With r2SCAN+rVV10, we obtain for HfSc₂Sb₃ (space group No. 139) a mean Sc Bader volume of 12.1 Å3, a mean Hf Bader volume of 16.2 Å3 and a mean Sb Bader volume of 35.9 Å3.
Calculations on GaInCl₃ (space group No. 14) with r2SCAN+rVV10 yield a mean In Bader volume of 30.1 Å3, a mean Ga Bader volume of 14.7 Å3 and a mean Cl Bader volume of 32.8 Å3.
With DFT (r2SCAN), we obtain for Ga₈Ni₄La (space group No. 139) a mean La Bader volume of 19.9 Å3, a mean Ni Bader volume of 13.2 Å3 and a mean Ga Bader volume of 14.8 Å3.
Calculations on Pd₄ZrHf₂As₄ (space group No. 6) with DFT (r2SCAN) yield a mean Hf Bader volume of 13.8 Å3, a mean Zr Bader volume of 14.0 Å3, a mean Pd Bader volume of 18.2 Å3 and a mean As Bader volume of 21.0 Å3.
With DFT (r2SCAN), we obtain for UAu2 (space group P6/mmm) a mean U Bader volume of 19.9 Å3 and a mean Au Bader volume of 21.4 Å3.
With DFT (r2SCAN), we obtain for Zn₆Hf₂Y (space group No. 191) a mean Y Bader volume of 15.3 Å3, a mean Hf Bader volume of 16.3 Å3 and a mean Zn Bader volume of 18.2 Å3.
Calculations on C₁₂H₂₀AuF₆N₄Sb (space group No. 2) with r2SCAN+rVV10 yield a mean N Bader volume of 10.2 Å3, a mean H Bader volume of 6.0 Å3, a mean Au Bader volume of 29.7 Å3, a mean Sb Bader volume of 8.1 Å3, a mean C Bader volume of 9.7 Å3 and a mean F Bader volume of 16.0 Å3.
Calculations on PtMn₂N (space group No. 59) with DFT (r2SCAN) yield a mean Mn Bader volume of 9.5 Å3, a mean Pt Bader volume of 19.3 Å3 and a mean N Bader volume of 10.1 Å3.
With DFT (r2SCAN), we obtain for Nb₄CoC₂S₄ (space group No. 10) a mean Co Bader volume of 10.2 Å3, a mean Nb Bader volume of 11.7 Å3, a mean C Bader volume of 12.0 Å3 and a mean S Bader volume of 20.1 Å3.
Calculations on Ni₂Ba₂ClF₇ (space group No. 11) with r2SCAN+U yield a mean Ba Bader volume of 23.4 Å3, a mean Ni Bader volume of 8.9 Å3, a mean Cl Bader volume of 26.5 Å3 and a mean F Bader volume of 13.6 Å3.
With DFT (r2SCAN), we obtain for Pt₆Pd₃Mg (space group No. 11) a mean Mg Bader volume of 4.9 Å3, a mean Pd Bader volume of 14.0 Å3 and a mean Pt Bader volume of 17.4 Å3.
With r2SCAN+rVV10, we obtain for C₆H₁₃Cl₂NO₂PtS (space group No. 2) a mean Cl Bader volume of 31.8 Å3.
Calculations on Ta3CoRu2 (space group Cmmm) with DFT (r2SCAN) yield a mean Ta Bader volume of 13.9 Å3, a mean Co Bader volume of 13.5 Å3 and a mean Ru Bader volume of 18.2 Å3.
Calculations on InZn₂La₃ (space group No. 65) with DFT (r2SCAN) yield a mean La Bader volume of 26.1 Å3, a mean Zn Bader volume of 28.0 Å3 and a mean In Bader volume of 34.5 Å3.
With DFT (r2SCAN), we obtain for Ag3Au4Ga2 (space group C2/m) a mean Ag Bader volume of 16.1 Å3, a mean Au Bader volume of 20.1 Å3 and a mean Ga Bader volume of 12.9 Å3.
With DFT (r2SCAN), we obtain for Mg5ZrAg4 (space group P4/mmm) a mean Mg Bader volume of 6.9 Å3, a mean Zr Bader volume of 35.1 Å3 and a mean Ag Bader volume of 30.0 Å3.